monoclinic Ca<sub>8</sub>Mn<sub>3</sub>N<sub>8</sub> (C2/m, no. 12), (100) surface plane by DFT-r2SCAN => surface energy 0.97 J/m2
orthorhombic Sr<sub>11</sub>Cu<sub>12</sub>MgSc<sub>12</sub>Se<sub>36</sub> (Imm2, no. 44) by DFT-r2SCAN => magnetic moment 0.00 Bohr magnetons per atom
rhombohedral Sc<sub>3</sub>GaO<sub>6</sub> (R-3, no. 148), (21-34) surface plane by HSE06, as a correction to r²SCAN => ionisation energy calculated with HSE06 7.08 eV, E<sub>vac</sub> − E<sub>C</sub> (HSE06) 0.82 eV
monoclinic Bi<sub>7</sub>RhBr<sub>8</sub> (P2<sub>1</sub>/c, no. 14), nitrogen interstitial defect (N<sub>i</sub>) by the study of a defect (r²SCAN+rVV10, against HSE06's band edges) => defect formation energy (DFE) with E<sub>F</sub> at the center of the band gap, under defect-favoring growth conditions 3.26 eV, interstitial E<sub>f</sub> at E<sub>F</sub> = E<sub>g</sub>/2 (elemental chemical potential) 2.23 eV